DFT results

Formula & Symmetry & Functional & Result \\
\hline
Sr3In9Al2 & Immm & r2SCAN & EFG V$_{zz}$ (Al) 1.20 ×10²¹ V/m²; EFG asymmetry (Al) 0.53; abs(C$_Q$) for Al 4.25 MHz; highest ν$_{NQR}$(Al) 1.21 MHz \\
cubic AuDyNi₄ & F4̄3m, No. 216 & r2SCAN & EFG V$_{zz}$ (Dy) 0.00 ×10²¹ V/m²; EFG V$_{zz}$ (Ni) 0.24 ×10²¹ V/m²; EFG asymmetry (Ni) 0.00; abs(C$_Q$) for Ni 0.942 MHz; highest ν$_{NQR}$(Ni) 0.471 MHz; EFG V$_{zz}$ (Au) 0.00 ×10²¹ V/m² \\
CaMg2Cu3 & P63/mmc & r2SCAN & EFG V$_{zz}$ (Ca) -0.43 ×10²¹ V/m²; EFG asymmetry (Ca) 0.00; abs(C$_Q$) for Ca 0.422 MHz; highest ν$_{NQR}$(Ca) 0.091 MHz; EFG V$_{zz}$ (Mg) 1.03 ×10²¹ V/m²; EFG asymmetry (Mg) 0.00 \\
CsTl2TaO4 & Imm2 & r2SCAN & EFG V$_{zz}$ (Cs) 6.68 ×10²¹ V/m²; EFG asymmetry (Cs) 0.27; abs(C$_Q$) for Cs 0.554 MHz; highest ν$_{NQR}$(Cs) 0.118 MHz; EFG V$_{zz}$ (Tl) -15.8 ×10²¹ V/m²; EFG asymmetry (Tl) 0.87 \\
BaAu$_2$Sb$_2$ & P4/nmm, tetragonal & r2SCAN+rVV10 & EFG V$_{zz}$ (Ba) 0.82 ×10²¹ V/m²; EFG asymmetry (Ba) 0.00; abs(C$_Q$) for Ba 4.67 MHz; highest ν$_{NQR}$(Ba) 2.33 MHz \\
Y$_2$MgAg$_2$ & P4/mbm, tetragonal & r2SCAN & EFG V$_{zz}$ (Y) -2.73 ×10²¹ V/m²; EFG asymmetry (Y) 0.92; EFG V$_{zz}$ (Mg) 1.18 ×10²¹ V/m²; EFG asymmetry (Mg) 0.00; abs(C$_Q$) for Mg 5.66 MHz; highest ν$_{NQR}$(Mg) 1.70 MHz \\
Sr$_3$Ca$_2$Mg$_4$ & P$\bar{3}$m1, trigonal & r2SCAN & EFG V$_{zz}$ (Ca) 0.25 ×10²¹ V/m²; EFG asymmetry (Ca) 0.00; abs(C$_Q$) for Ca 0.247 MHz; highest ν$_{NQR}$(Ca) 0.053 MHz \\
Gd$_2$SnS$_5$ & Pbam, orthorhombic & r2SCAN & EFG V$_{zz}$ (Gd) 10.0 ×10²¹ V/m²; EFG asymmetry (Gd) 0.71; abs(C$_Q$) for Gd 308 MHz; highest ν$_{NQR}$(Gd) 167 MHz; EFG V$_{zz}$ (Sn) 2.82 ×10²¹ V/m²; EFG asymmetry (Sn) 0.74 \\